Calculated properties

Q: What does HISS give for TaSb2 (space group P4/nmm)?
A: The N(E) within ~0.2 eV of EF is 0.439 states/eV per atom.

Task: estimate the r2SCAN+SOC result for Ca4Zn (space group I4/m).
Answer: N(E) within ~0.2 eV of EF 0.869 states/eV per atom

Q: What does MS-B86bl give for SrRhZn (space group Imma)?
A: The N(E) within ~0.2 eV of EF is 0.466 states/eV per atom.

Q: What does DFT-PBEsol give for NbNi4 (space group I4/m)?
A: The N(E) within ~0.2 eV of EF is 1.177 states/eV per atom, the modulus of rigidity (Hill average) is 81.64 GPa, the polycrystalline Young's modulus (Hill) is 219.1 GPa, the stiffness matrix element C11 is 318.8 GPa, the stiffness matrix element C12 is 175.4 GPa and the stiffness matrix element C13 is 197.5 GPa.

Task: estimate the LAK result for Ta2NbSb (space group Ama2).
Answer: N(E) within ~0.2 eV of EF 0.395 states/eV per atom

Q: What does DFT-PBEsol give for Y2Rh4AlGa3 (space group Amm2)?
A: The N(E) within ~0.2 eV of EF is 0.495 states/eV per atom.

Task: estimate the LAK result for Co2C (space group Pnnm).
Answer: N(E) within ~0.2 eV of EF 0.946 states/eV per atom

Q: What does DFT-PBEsol give for W4RhAl5 (space group P4/m)?
A: The N(E) within ~0.2 eV of EF is 0.592 states/eV per atom.

Q: What does r2SCAN+SOC give for BaCaZn (space group P4/mmm)?
A: The N(E) within ~0.2 eV of EF is 0.831 states/eV per atom.

Task: estimate the hybrid DFT (HSE06) result for PbSi3C3Sn (space group Pm) (in the GeSi3C3Sn lattice).
Answer: N(E) within ~0.2 eV of EF 0.128 states/eV per atom

Task: estimate the DFT-PBEsol result for NiPd2Zn (space group Fm-3m) (on the lattice of NiAu2Zn).
Answer: N(E) within ~0.2 eV of EF 1.192 states/eV per atom, mean carrier speed at the Fermi energy 1.729 10⁵ m/s, spin polarisation of the electronic states near the Fermi level -70.82 %, maximum local spin moment 0.561 μB, polarization-averaged intraband plasma energy 3.936 eV and directionally averaged resistivity–mean free path product 12.32 10⁻¹⁶ Ω m²

Q: What does LDA (VWN) give for MoMn2Al (space group Fm-3m) (-4.5% biaxial strain in (001), no Poisson relaxation)?
A: The N(E) within ~0.2 eV of EF is 0.900 states/eV per atom, the mean carrier speed at the Fermi energy is 2.223 10⁵ m/s, the spin polarisation of the electronic states near the Fermi level is -61.91 % and the maximum local spin moment is 0.604 μB.

Task: estimate the DFT (LDA) result for BaPdSiGe2 (space group I4mm) (+3% isotropic strain within the (100) plane).
Answer: N(E) within ~0.2 eV of EF 0.358 states/eV per atom, strain energy per atom 14.67 meV atom⁻¹ and average in-plane stress (tensile positive) 3.724 GPa

Task: estimate the DFT (r2SCAN) result for Be4ZrTi (space group Immm) (-0.5% isotropic strain within the (001) plane).
Answer: N(E) within ~0.2 eV of EF 0.494 states/eV per atom, strain energy per atom 0.546 meV atom⁻¹ and average in-plane stress (tensile positive) -1.472 GPa

Q: What does SCAN give for Ca2PtP (space group Amm2)?
A: The N(E) within ~0.2 eV of EF is 0.563 states/eV per atom and the mean carrier speed at the Fermi energy is 3.096 10⁵ m/s.

Task: estimate the mBEEF result for Cu5InGe (space group P4/mmm).
Answer: N(E) within ~0.2 eV of EF 0.327 states/eV per atom

Q: What does DFT-PBEsol give for CoPt2Ni (space group P2/m)?
A: The N(E) within ~0.2 eV of EF is 1.243 states/eV per atom, the mean carrier speed at the Fermi energy is 3.000 10⁵ m/s, the spin polarisation of the electronic states near the Fermi level is -68.52 %, the modulus of rigidity (Hill average) is 116.1 GPa, the polycrystalline Young's modulus (Hill) is 302.2 GPa and the maximum local spin moment is 1.921 μB.

Q: What does HISS give for Hf2ZrGa3 (space group Cmmm) (+1.5% isotropic strain within the (001) plane)?
A: The N(E) within ~0.2 eV of EF is 0.510 states/eV per atom, the strain energy per atom is 5.609 meV atom⁻¹ and the average in-plane stress (tensile positive) is 3.018 GPa.

Q: What does DFT (r2SCAN) give for MgAgPdZn (space group F-43m)?
A: The N(E) within ~0.2 eV of EF is 0.309 states/eV per atom, the mean carrier speed at the Fermi energy is 11.57 10⁵ m/s, the polarization-averaged intraband plasma energy is 8.610 eV and the directionally averaged resistivity–mean free path product is 8.078 10⁻¹⁶ Ω m².

Task: estimate the DFT-PBEsol result for SrMg2Y (space group P4/mmm).
Answer: N(E) within ~0.2 eV of EF 1.065 states/eV per atom, mean carrier speed at the Fermi energy 2.628 10⁵ m/s, modulus of rigidity (Hill average) 16.20 GPa, polycrystalline Young's modulus (Hill) 41.11 GPa, stiffness matrix element C11 38.46 GPa and stiffness matrix element C12 26.79 GPa

Task: estimate the OFR2 result for ScNb5 (space group Cmmm).
Answer: N(E) within ~0.2 eV of EF 1.555 states/eV per atom

Q: What does DFT-PBEsol give for HfMoGa (space group Imma)?
A: The N(E) within ~0.2 eV of EF is 0.688 states/eV per atom, the modulus of rigidity (Hill average) is 85.39 GPa, the polycrystalline Young's modulus (Hill) is 220.0 GPa, the polarization-averaged intraband plasma energy is 4.418 eV, the directionally averaged resistivity–mean free path product is 11.54 10⁻¹⁶ Ω m² and the Poisson's ratio νH in the Hill approximation is 0.288.

Task: estimate the hybrid DFT (HSE06) result for CaZrCo2 (space group P4/mmm) (in the CaZrIr2 lattice).
Answer: N(E) within ~0.2 eV of EF 0.623 states/eV per atom, spin polarisation of the electronic states near the Fermi level -24.45 % and maximum local spin moment 1.681 μB

Q: What does hybrid DFT (HSE06) give for Mn3Si (space group P63/mmc) (remark: not the ground state)?
A: The N(E) within ~0.2 eV of EF is 0.528 states/eV per atom, the spin polarisation of the electronic states near the Fermi level is -50.84 % and the maximum local spin moment is 4.117 μB.
As measured, Mn3Si (DO3, Fm-3m) has an ordered moment of 1.72 μB (for Mn, B site).